Calculated properties

monoclinic TaIrNa2O6 (#14), (012) surface plane / r2SCAN / surface energy: 1.33 J/m2
tetragonal ordered Cd0.5Zn0.5I2 (#110), (101) surface plane / r2SCAN (remark: may be polar) / surface energy: 0.15 J/m2
cubic Al4Rh3Ru (#229), (310) surface plane / r2SCAN / surface energy: 2.79 J/m2
monoclinic GaLuCs2O4 (#9), (130) surface plane / r2SCAN / surface energy: 0.73 J/m2
trigonal Ga3NaN3H (#156), (0001) surface plane / r2SCAN (remark: may be polar) / surface energy: 1.06 J/m2
RbTlZnSiTe4 (I222), (110) surface / r2SCAN (remark: may be polar) / surface energy: 0.54 J/m2
cubic IrSr2 (#225), (110) surface plane / r2SCAN / surface energy: 0.63 J/m2
Ga2Se5 (I4/m), (211) surface / r2SCAN / surface energy: 0.26 J/m2
NaCaLa6Al12Th8Si12O20 (R-3m), (0001) surface / r2SCAN / surface energy: 0.69 J/m2
rhombohedral Mg10N (#166), (10-17) surface plane / r2SCAN / surface energy: 0.77 J/m2
cubic In4BiTe3 (#221), (210) surface plane / r²SCAN+rVV10 / surface energy: 0.52 J/m2
Fe13Ga3 (Amm2), (100) surface / r2SCAN / surface energy: 1.93 J/m2
tetragonal ordered Mg0.2Zn0.8S (#82), (100) surface plane / r2SCAN / surface energy: 0.73 J/m2
monoclinic Si15As11 (#10), (100) surface plane / r2SCAN / surface energy: 0.23 J/m2
tetragonal AgBaNaSiTe4 (#82), (121) surface plane / r2SCAN / surface energy: 0.31 J/m2
hexagonal InRh3Ca2 (#194), (10-12) surface plane / r2SCAN / surface energy: 1.12 J/m2
tetragonal K6O (#139), (001) surface plane / r2SCAN / surface energy: 0.12 J/m2
monoclinic Al4Ga2Ru9Fe2Ta (#12), (001) surface plane / r2SCAN / surface energy: 2.67 J/m2
monoclinic Tc2Zr2C3 (#12), (31-1) surface plane / PBEsol / surface energy: 1.90 J/m2
orthorhombic VSi2 (#22), (310) surface plane / r2SCAN / surface energy: 2.15 J/m2
orthorhombic PbCa2 (#62), (210) surface plane / r2SCAN / surface energy: 0.70 J/m2
monoclinic BeTaB (#12), (101) surface plane / r2SCAN / surface energy: 3.51 J/m2
IrSbTe (P213), (110) surface / r2SCAN / surface energy: 1.36 J/m2
triclinic SnZnCu2SeS3 (#1), (110) surface plane / r2SCAN (remark: may be polar) / surface energy: 0.49 J/m2
orthorhombic ZnSbAsO4 (#55), (110) surface plane / r²SCAN+rVV10 / surface energy: 0.45 J/m2
tetragonal Be2NiCo (#139), (213) surface plane, no spin / r2SCAN / surface energy: 3.34 J/m2
K4ZnSeS2 (P21), (001) surface / r2SCAN / surface energy: 0.29 J/m2
orthorhombic WLuLaB6 (#55), (311) surface plane / r2SCAN / surface energy: 2.22 J/m2
tetragonal BiLaS (#129), (203) surface plane / r2SCAN / surface energy: 0.50 J/m2
monoclinic TiIn2Se5 (#12), (001) surface plane / r2SCAN / surface energy: 0.11 J/m2
tetragonal Zn4PtPd3 (#139), (101) surface plane / r2SCAN / surface energy: 1.62 J/m2
rhombohedral KRbAs (#166), (01-15) surface plane / r2SCAN / surface energy: 0.28 J/m2